| Crystal | Space group | Case | Method | c [Å] | Crystal density [g/cm^3] | avg. NN distance r_NN [Å] | min. O–1NN distance [Å] | Longest O–X distance (X = first-shell neighbor) [Å] | Mean transverse strain ε_trans [%] | experiment |
|---|---|---|---|---|---|---|---|---|---|---|
| β-PbO2 | P42/mnm | +0.75% uniaxial strain along [100] | r2SCAN | 3.400 | 9.373 | 2.170 | 2.170 | 2.178 | -0.296 | unstrained PbO2 (plattnerite, P42/mnm): density = 9.42 g/cm³ (natural mineral); unstrained PbO2 (rutile type, P42/mnm): a = 4.94, c = 3.36 Å |